Calculated properties

## monoclinic Ca3Mg7Ag4 [C2/m]
optB88-vdW results
N(E) within ~0.4 eV of EF: 0.542 states/eV per atom

## Fe2Ni3Cu [P4/mmm], (110) surface, 5.3 Å film
DFT (PBEsol) results
N(E) within ~0.2 eV of EF: 1.050 states/eV per atom
largest local magnetic moment (spin contribution): 2.979 μ_B

## rhombohedral LaPtPdIn [R3m]
HSE12s+SOC results
theoretical bandgap energy: 0.00 eV

## orthorhombic ZnSiO3 (zinc metasilicate) [Pnma], (100) surface plane, film thickness 9.8 Å
PBEsol+D3(BJ) results
remark: doubtful: it includes the strain energy of another functional's geometry
γ_surf: 1.70 J m⁻²

## delafossite copper indium oxide [R-3m], Ti_Cu, substituted fraction x = 1/7
DFT (r2SCAN) results
substitution energy E_sub: -0.59 eV

## tetragonal Ca5Ge3 [I4/mcm], He_i^0, supercell of 32 atoms, under germanium-rich conditions
DFT (PBEsol) results
defect formation enthalpy ΔHf: 0.49 eV

## rhombohedral SrNi4O8 [R-3m], Ge_O (site 2 of 2), substituted fraction x = 1/16
hybrid DFT (HSE06) results
remark: doubtful: it includes the strain energy of another functional's geometry
substitution energy E_sub: -1.85 eV

## Pd4Ag3Cu [C2/m], Cd substituting for Pd, 1 in 16
BEEF-vdW results
remark: doubtful: it includes the strain energy of another functional's geometry
substitution energy E_sub: -0.58 eV